DFT results

Crystal, Symmetry, Case, Theory, Remark, Result
LuTi₃ intermetallic, No. 194, -, r2SCAN, -, formation energy 0.13 eV per atom
CdZnS2, Pmc21, -, r2SCANh, -, formation energy -0.92 eV per atom
Ti2MoAl, Fm-3m, -, isotropic Eliashberg theory in r2SCAN, -, r2SCAN-based critical temperature within the isotropic Migdal–Eliashberg formalism 0.5 K
α-NaOH, Cmcm, -, HSE06, -, computed Eg (direct) 4.92 eV
lithium gallium bromide Li₃GaBr₄, No. 221, -, HSE06, -, computed Eg (direct) 1.07 eV
AuTeI3, C2/m, -, HSE06, -, computed energy band gap 1.67 eV
calcium yttrium cobalt oxide CaYCo₂O₆, No. 38, -, r2SCAN, -, formation energy -2.26 eV per atom
double perovskite La₂MnCrO₆, -, -, PBE, -, average volume per atom 12.1 Å³/atom
NHS₂F₆, No. 44, -, "PET-MAD, harmonic (on a structure that the potential relaxed and DFT didn't)", -, "minimum optical mode frequency at Γ from a machine-learning force field (MLFF, imaginary modes negative) -164 cm-1; highest Γ-point phonon frequency without LO-TO splitting (machine-learning potential) 1312 cm-1; minimum phonon frequency over cell-doubling q-points with a machine-learned interatomic potential (negative values denote imaginary frequencies) -167 cm-1; most negative phonon frequency (MLIP, 0 if no imaginary modes) -167 cm-1; phonon ω_max (MLIP) 1639 cm-1"
Ca₂AlAsS₂, No. 160, -, HSE06, -, computed energy band gap 2.05 eV
Rb₈As₂Te₉, No. 2, -, r2SCAN+rVV10, the crystal is unstable, energy released on O₂ uptake 5.19 eV per molecule
Pd₄S (tetrapalladium sulfide), No. 141, -, r2SCAN+rVV10, -, average volume per atom 15.5 Å³/atom
Zr₄Ti₂Zn₉Al₃ intermetallic, No. 166, -, PBE, -, average volume per atom 16.5 Å³/atom
ZnZr(BO₃)₂, No. 148, -, HSE06, -, magnetization M 0.00 Bohr magnetons per atom
Ra2BiCuSe4, Cmc21, -, r2SCAN+rVV10, -, formation energy -1.28 eV per atom
cesium mercury fluoride Cs₂Hg₃F₆, No. 139, -, HSE06, -, computed Eg (direct) 2.93 eV
Mn₃SeS₂, No. 63, -, HSE06, -, computed Eg (direct) 2.87 eV; crystallographic density Dx 4.62 g cm⁻³
RhPdAs, Pnma, -, r2SCAN, -, crystallographic density Dx 10.46 g cm⁻³; cohesive energy (E_coh) 4.63 eV per atom; N(EF) 0.193 per eV per atom
Li₂FeGeO₄, No. 31, "double counting: following, kelvin: 600", "PBEsol+DMFT at 600 K, paramagnetic", -, DMFT band gap in the paramagnetic phase 2.6 eV; maximum single-axis long-lived local moment of the paramagnetic phase from DMFT 3.9 μ_B; largest DMFT instantaneous local moment m_inst along the spin quantisation axis 3.87 μ_B
scandium chromium oxide Sc₃CrO₆, No. 148, -, r2SCAN+U, -, average volume per atom 11.4 Å³/atom
Fe3NiAs2, Pm, -, r2SCAN, -, crystallographic density Dx 7.66 g cm⁻³; decomposition energy ΔEd (compound minus competing phases) 69 meV/atom; cohesive energy (E_coh) 4.14 eV per atom; N(EF) 0.39 per eV per atom
Fr2MgSnTe4, C2/c, -, r2SCAN+rVV10, -, magnetization M 0.00 Bohr magnetons per atom
bismuth copper fluoride BiCuF₆, No. 148, -, r2SCAN, -, computed energy band gap 2.02 eV
RbFeW2O8, P-3m1, -, r2SCAN, -, maximum on-site magnetic moment 3.97 μ_B; magnetization 0.00 T; ferromagnetic stabilization energy relative to the lowest competing magnetic order -4 meV per magnetic atom
manganese iron boride Mn₃Fe₂B₂, No. 15, -, r2SCAN, -, crystallographic density Dx 6.83 g cm⁻³; decomposition energy ΔEd (compound minus competing phases) 109 meV/atom; cohesive energy (E_coh) 4.64 eV per atom; N(EF) 0.46 per eV per atom
K₄O(O₂), No. 12, -, HSE06, -, computed energy band gap 3.43 eV
AlSeCl, Pnnm, -, "G₀W₀@r2SCAN, before the exciton", -, one-shot GW bandgap before subtracting the exciton binding energy 5.81 eV
sodium magnesium selenide Na₆MgSe₄, No. 186, -, r2SCAN+rVV10, -, average volume per atom 24.7 Å³/atom
rubidium potassium chromium fluoride Rb₂KCrF₆, No. 225, -, r2SCAN+U, -, formation energy -3.13 eV per atom
Li2MgPd3In2, Pm, -, r2SCAN+rVV10, -, crystallographic density Dx 7.56 g cm⁻³; decomposition energy ΔEd (compound minus competing phases) 39 meV/atom; cohesive energy (E_coh) 3.52 eV per atom; N(EF) 0.32 per eV per atom
gadolinium hafnium ruthenium boride GdHfRu₆B₄, No. 47, -, r2SCAN, -, magnetization M 0.54 Bohr magnetons per atom
Na2MnFeH6, P-3m1, -, PBE, -, formation energy -0.10 eV per atom